When cubic perovskite CaRuO₃ is calculated with optB88-vdW, the density of states within about 0.2 eV of the Fermi level is 0.504 states/eV per atom, the spin polarisation near the Fermi level is 1.87 % and the largest spin moment on one atom is 1.140 μB. When KNaTa2O6 [P4/mmm] (+1.2% biaxial strain in the (110) plane) is calculated with DFT (PBE), the strain normal to the (110) plane is -0.817 %.